First-principles data

Within DD-PBE0 on HSE06 geometries, a La dopant on a Hf site (La_Hf) in zircon-type hafnium silicate (charge +1, spin 1, about C1 symmetry, nucleus: Hf with 8 O at 2.04 to 2.29 Å, 2.08 Å from the atom with the most spin, mean of 2 alike) (remark: the defect's images may have set the spin's place; the isotropic part lacks core polarization) is found to have a ¹⁷⁷Hf Fermi contact hyperfine interaction of -9.15 MHz and a dipolar ¹⁷⁷Hf hyperfine coupling constant T (A∥ = a_iso + 2T) of -0.31 MHz.

GaAlAs2 (P-4m2) with Mg on 6.25% of the Al sites (6.8×10²⁰ cm⁻³) (ordered alloy, periodic array of neutral dopants, at the undoped r2SCAN lattice, no spin-orbit coupling) was studied in TASK on r2SCAN geometries (remark: not checked against measurements), where its host-core-aligned shift of the valence band maximum (VBM) with doping equals 0.071 eV, its band-unfolding weight of the VBM state equals 97 %, its percentage contribution of magnesium to the valence band maximum (VBM) equals 0.5 %, its EC(doped) − EC(undoped) with the host cores aligned equals 0.044 eV, its spectral weight retained by the conduction band edge equals 98 % and its Mg character of the CBM equals 0.1 %.

Within B3LYP-D4/C-PCM with no outer waters, aqueous [Ga(C6H8N3O2)(H2O)3]²⁺ (octahedral, singlet, ligand bound by 1 amine N, 1 carboxyl O and 1 ring N, protonated at ring N; ligand, in any protonation state: L-histidinate) is found to have a r(O–H) for the most positive H of 0.974 Å, a zero-point energy (ZPE) of 603.2 kJ mol⁻¹ and a coordination number of gallium of 6.

Within rev-vdW-DF2, the transition state for diffusion of S into the Si-terminated C54-TiSi2(111) surface (axes a < b < c, 1.5 S atoms/nm², between its most stable site up to 2.15 Å deep and that 2.15 to 4.3 Å deep) (remark: the clean surface is partly reconstructed; the saddle leads to a state with a displaced host atom) is found to have a maximum host-atom displacement Δr_max of 1.06 Å and a host-lattice distortion energy E_dist of 3.54 eV.

Within harmonic transition-state theory on RPBE//rev-vdW-DF2, the elementary step HfBr4* + H* → HfBr3* + HBr* on Hf/N-terminated HfN(100) (remark: freeing the products takes more than this barrier; a reactant or product has no intact minimum) is found to have a log10 of the forward reaction rate per site in s⁻¹ at unit coverages and 200 °C of -20.8, a log10 of the forward reaction rate per site in s⁻¹ at unit coverages and 300 °C of -14.7 and a log10 of the forward reaction rate per site in s⁻¹ at unit coverages and 400 °C of -10.5.

an adatom of Ni on free-standing monolayer MoS2 (2H) under 2% biaxial compression was studied in dielectric-dependent range-separated hybrid r2SCAN (remark: a charge is only barely stable), where its favored charge state with the Fermi energy at the gap centre equals 0.00 e, its maximum stable defect charge q_max equals 1 e and its q_min (stable charge states) equals -1 e.

Within r2SCAN with HSE06 band edges + a polaron self-interaction correction, an Au dopant on a Zn site (Au_Zn) in MgZn7Se8 (space group F-43m) (ordered alloy, Wyckoff position 4b coordinated by 4 Se atoms at 2.47 Å on average, in the growth limit that minimizes the defect formation energy, with Au and Zn chemical potentials of -0.23 and -1.67 eV referenced to the pure elements) (remark: not checked against measurements) is found to have a ΔEf(q = 0) with the Fermi energy at the VBM of 1.13 eV.

Within harmonic transition-state theory on RPBE//rev-vdW-DF2, the conversion of Ni(CH3N(CH3)CH2CHN(CH3)CH3)Cl2* to NiCl2* plus CH3N(CH3)CH2CHN(CH3)CH3* on the NiAl(100) slab terminated by aluminum (remark: the saddle has no imaginary mode on a rigid slab; an earlier saddle may be higher) is found to have a decadic logarithm of the forward rate coefficient in s⁻¹ at 200 °C of 12.5, a decadic logarithm of the forward rate coefficient in s⁻¹ at 300 °C of 12.6, a decadic logarithm of the forward rate coefficient in s⁻¹ at 400 °C of 12.7 and a base-10 logarithm of the per-site reverse rate constant in s⁻¹ at 300 °C and unit coverages of 9.5.

Within detailed balance with unit sticking on rev-vdW-DF2, Al(dmap)I2 adsorbed on Al-terminated Ni2Al3(10-11) (dmap: 1-dimethylamino-2-propoxide) (remark: this method missed its lab check on binding energies; some starts fell apart, so it may be short-lived) is found to have a log10 k_des (s⁻¹) at 200 °C of -3.2, a log10 k_des (s⁻¹) at 300 °C of 0.5 and a log10 k_des (s⁻¹) at 400 °C of 3.1.

A H interstitial defect complexed with a Mo dopant on a W site (H_i–Mo_W) in 2H-tungsten diselenide (2H polytype, at the measured lattice, charge 0, C2v symmetry, local vibrational mode: the highest of 3) was studied in HSE06, where its harmonic mode frequency ω (72-site supercell, Brillouin zone sampled at one point) equals 1353 cm⁻¹.

Randomly placed Ta atoms on Cu sites in Cu (space group Fm-3m) (12.0 per 100 lattice sites) was studied in PBEsol, where its volumetric mass density equals 10.6 g/cm³ and its volume change relative to the perfect crystal with the same number of lattice sites (uncertainty at least 0.5 percentage points) equals 8.2 %.

Within HSE06, a Sn dopant on a Si site complexed with an Al dopant on a Si site (Sn_Si–Al_Si) in alpha-quartz silica (overall spin moment 1 μB when the defect charge is 0, 0 μB when it is -1) (remark: the pair isn't bound at some charges; such energies were too low in their lab check) is found to have a vertical emission energy for radiative capture of an electron by the defect in charge state 0 of 5.01 eV, an E_abs for electron photoemission to the conduction band from q = -1 (vertical) of 7.22 eV, a vertical emission energy for radiative hole capture at charge state -1 of 0.60 eV and a vertical optical ionization energy, hole to the valence band, initial charge state 0 of 2.82 eV.

substitutional Sn on an Ga site with added H near the amorphous Al2O3/amorphous InGaZnO4 interface (2.5 Å deep in a-InGaZnO4, measured from interface 2) was studied in TASK (remark: one site in one model; a metastable level in HSE06; includes a wider rearrangement of the stack; the same calculation in HSE06 missed its lab check), where its trap energy ET − EV for the +1/0 transition, with respect to the a-InGaZnO4 valence band equals 1.03 eV.

Within rev-vdW-DF2, dissociation of adsorbed SiHOC(CH3)(CHC(CH3)(O)) into acac* and SiH* on Ir(100) (acac: acetylacetonate) is found to have an oxygen-silicon distance in the activated complex (bond being broken) of 2.09 Å, an imaginary frequency of the transition state (magnitude, rigid slab) of 121 cm⁻¹, a net Bader charge of the adsorbate at the transition state of 0.28 e and a ZPE correction to Ea,fwd of -0.01 eV.

The etch step H(g) → H (on the site's own Si), with the surface's Si-Ge parted (the first reaction of H• near the Si-Ge back bond of (*Ge)(*GeCl)(*Si)SiCl) on Cl-terminated Si0.5Ge0.5(100)-(2×1) surface with one Cl per dimer atom (1.22 nm² surface cell) was studied in RPBE//r2SCAN+rVV10 (remark: r2SCAN+rVV10 missed its lab check on barriers; another bond may react more easily; one random arrangement of the alloy; semilocal DFT tends to lower or remove radicals' barriers; the saddle may be that of another motion), where its Ea from the adsorbed state equals 0.05 eV, its saddle-point energy relative to the separated reactants equals 0.14 eV, its energy barrier for the back reaction equals 1.15 eV and its overall activation barrier (maximum energy increase from any state to a subsequent one) equals 0.14 eV.

Within rev-vdW-DF2, the reaction SiH3Cl* → SiH2Cl* + H* on Si-terminated NiSi2(111) precovered with 7.8 CO per nm² (surface cell area 1.15 nm²) (remark: this method missed its lab check on clean surfaces' barriers; the layer has a lower arrangement that the search missed; the surface itself rearranges; counts from the reactant's rearranged layer; the layer is metastable) is found to have an apparent activation barrier, referenced to the gas-phase reactant of 0.62 eV and a transition-state energy relative to that on the clean surface, both referenced to the gas phase of 0.39 eV.

A H interstitial defect complexed with a Mg dopant on a Si site (H_i–Mg_Si) in β-silicon nitride (overall spin moment 1 μB when the defect charge is -2, 0 μB when it is -3) was studied in HISS (remark: one charge is never the lowest (negative U); it has rearranged away from the named sites; the pair isn't bound at some charges), where its mass-weighted atomic displacement between the relaxed -2 and -3 charge states equals 3.03 amu^½ Å and its maximum atomic displacement between charge states -2 and -3 equals 0.75 Å.

In/V co-substituted anatase TiO2 with 1 In and 1 V on the Ti sublattice per 16 f.u. (lowest-energy arrangement identified, zero stress, space group P1, ideal anatase setting with a ≤ b, monodomain, clamped (constant-strain) response at 0 K) was studied in LDA (remark: the same calculation in r2SCAN+rVV10 missed its lab check; the cell is polar, so this may be a frozen ferroelectric's response), where its ⟨εs⟩ equals 48.0, its εs along a equals 69.8, its static permittivity εb equals 44.9 and its static dielectric constant along c equals 29.2.

hydrogen interstitial defect in amorphous In-Ga-Zn oxide of metal composition In:Ga:Zn = 5:1:6 (162-atom model no. 2, EF = E_CBM, chemical potential from ½H2) was studied in HSE06 (remark: a learned potential made the glass; not checked against measurements; includes a lasting rearrangement of the glass), where its lowest formation energy over all sites for a hydroxyl next to two trapped electrons at charge -1 equals -0.09 eV.

A Si dopant on an As site complexed with Ga on the As site (Si_As–Ga_As) in gallium arsenide (GaAs) (charge +1, spin 1, about Cs symmetry, nucleus: As with 4 Ga at 2.43 to 2.47 Å, 4.03 Å from the atom with the most spin, mean of 2 alike) was studied in r2SCAN on HSE06 geometries (remark: the ground state is unsure), where its ⁷⁵As nuclear quadrupole coupling constant equals 17.7 MHz and its net spin within the atom's Voronoi cell equals 0.052 electrons.

An O atom (bonded to 1 Ga and 2 Zn; 2.86 Å from the defect) at an O vacancy (charge 0; the missing O was bonded to 1 Ga and 2 Zn; nearest metals Ga at 1.5 Å, Zn at 1.5 Å, Zn at 2.2 Å, Zn at 3.2 Å and Zn at 3.6 Å) in amorphous Ga-Zn mixed oxide with a molar Ga-to-Zn ratio of 1:5 was studied in r2SCAN (remark: not checked against measurements; a learned potential made the glass; with the core hole its sign may differ), where its O 1s XPS binding energy shift (initial-state approximation) referenced to the mean of all O sites in the defect-free film equals -0.17 eV and its initial-state contribution to the O 1s binding energy shift, referenced to the same atom with no defect present equals -0.03 eV.

Within LC-ωPBE-D3(BJ)/SMD//B3LYP-D4, F⁻-assisted Si–Ge bond oxidation by H2O2 in water for the SiH(GeH3)(OH)-GeH3 cluster model of SiGe (3 additional explicit water molecules, 1 M preassociated etchant, stepwise oxidation) (remark: this method missed its lab check; ωB97M-V's barriers for Ge and SiGe are far above those from measured etch rates) is found to have a Gibbs free energy of activation ΔG‡ at 25 °C for the greatest climb from the reactants or any previously reached minimum of 88.3 kJ mol⁻¹ and a log10 k (Eyring, per bond, k in s⁻¹, 25 °C, 1 M preassociated etchant) of -2.7.

An O atom (bonded to 3 Hf at 1.98 to 2.24 Å; 2.0 Å from the defect's centre; 1.4 Å into the amorphous HfO2 from the interface) at an O vacancy (charge +2; 1.5 Å into the amorphous HfO2 from the interface) in a stack of a-HfO2 on monolayer WSe2 was studied in PBEsol ΔSCF on HSE06+D3(BJ) geometries (remark: atoms' shifts narrowly missed their lab check; one small model of the interface; includes a wider rearrangement of the stack), where its O 1s core-electron binding energy shift (ΔCEBE), zeroed at the interior average of the amorphous HfO2 film without the defect equals 0.31 eV, its initial-state component of the O 1s binding-energy shift, referenced to the average peak position inside the pristine a-HfO2 equals 0.49 eV and its final-state term in ΔEB(O 1s), taking the interior mean of the defect-free amorphous HfO2 as zero equals -0.18 eV.

Within r2SCAN on HSE06 geometries, an O interstitial complexed with a Ge dopant on an Y site (O_i–Ge_Y) in cubic yttrium oxide (space group Ia-3) (charge 0, spin 1/2, on the Y site with 6 O at a mean 2.28 Å, about C1 symmetry, nucleus: Y with 7 O at 2.18 to 2.61 Å, 2.18 Å from the atom with the most spin) (remark: this charge is never the stable one) is found to have a net spin within the atom's Voronoi cell of -0.008 electrons.